{"formula": "Cu2 Ga1 La1 Sn1 (100)", "sg": "P4/nmm", "case": "6.6-Å-thick slab", "xc": "HSE", "remark": "doubtful: it includes the strain energy of another functional's geometry", "surface energy [J/m²]": 1.26}
{"formula": "TiVO4", "sg": "Pmma", "case": "(100) surface, 7.6 Å film", "xc": "MACE-MPA-0 (machine-learned potential)", "surface energy [J/m²]": 0.53}
{"formula": "La2Sc3", "sg": "R-3m", "case": "(11-20) surface, 5.1 Å film", "xc": "r²SCAN", "surface energy [J/m²]": 1.08}
{"formula": "Ba1 Bi1 O6 Rh1 (11-20)", "sg": "P312", "case": "10.8-Å-thick slab", "xc": "DFT-LDA", "remark": "doubtful: it includes the strain energy of another functional's geometry", "surface energy [J/m²]": 0.85}
{"formula": "As4 Ga4 In1 P1 (11-20)", "sg": "R3m", "case": "8.1-Å-thick slab", "xc": "DFT-LDA", "remark": "doubtful: it includes the strain energy of another functional's geometry", "surface energy [J/m²]": 0.72}
{"formula": "Al2 N1 Y6 (111)", "sg": "Fm-3m", "case": "11.0-Å-thick slab", "xc": "HSE", "remark": "doubtful: it includes the strain energy of another functional's geometry", "surface energy [J/m²]": 1.06}
{"formula": "C1 La6 N2 (100)", "sg": "P-1", "case": "10.7-Å-thick slab", "xc": "MACE-MPA-0 (machine-learned potential)", "remark": "doubtful", "surface energy [J/m²]": 0.65}
{"formula": "Cd1 O2 Zn1 (100)", "sg": "Pna2_1", "case": "8.8-Å-thick slab", "xc": "HISS", "remark": "doubtful: it includes the strain energy of another functional's geometry", "surface energy [J/m²]": 0.90}
{"formula": "Cu1 Fe1 Pd2 (100)", "sg": "I4/mmm", "case": "9.7-Å-thick slab", "xc": "EAM (force field)", "surface energy [J/m²]": 1.67}
{"formula": "Mo4 V1 (100)", "sg": "C2/m", "case": "12.6-Å-thick slab", "xc": "DFT-LDA", "remark": "doubtful: it includes the strain energy of another functional's geometry", "surface energy [J/m²]": 3.26}
{"formula": "C3 Ta2 Y2 (001)", "sg": "C2/m", "case": "10.9-Å-thick slab", "xc": "HSE12s", "remark": "doubtful: it includes the strain energy of another functional's geometry", "surface energy [J/m²]": 1.97}
{"formula": "Al5 Ni2 Zr1 (100)", "sg": "I4/mmm", "case": "6.0-Å-thick slab", "xc": "GGA-PBEsol", "surface energy [J/m²]": 1.93}
{"formula": "Mg1 Te4 Zn3 (11-20)", "sg": "P3m1", "case": "10.8-Å-thick slab", "xc": "r²SCAN", "surface energy [J/m²]": 0.28}
{"formula": "Cu3 In1 Se4 (100)", "sg": "I-42m", "case": "14.0-Å-thick slab", "xc": "SevenNet-0 (machine-learned potential)", "surface energy [J/m²]": 0.53}
{"formula": "Al3 Au2 Hf3 Ir1 (10-10)", "sg": "P-62m", "case": "11.6-Å-thick slab", "xc": "r²SCAN", "surface energy [J/m²]": 1.99}
{"formula": "Fe4 Ge2 Lu1 (100)", "sg": "P4_2/mnm", "case": "10.5-Å-thick slab", "xc": "CHGNet 0.3.0 (machine-learned potential)", "surface energy [J/m²]": 1.12}